Computed values

C_O defect near the interface between amorphous HfO2 and the amorphous InGa3Zn2O8 beneath it, 6.8 angstroms inside the InGa3Zn2O8 (amorphous) from interface 2 by HSE06 (remark: one site in one model; shallow levels aren't counted; the defect moves or rebonds away from this site) → stable charge state across the a-InGa3Zn2O8 band gap 6 e
Ge_Ga defect near the interface between amorphous Al2O3 and the amorphous InGa3Zn2O8 beneath it, within a-InGa3Zn2O8, 0.6 Å beyond interface 1, first shell of 4 O by TASK (remark: one site in one model; shallow levels aren't counted) → stable charge state across the a-InGa3Zn2O8 band gap 1 e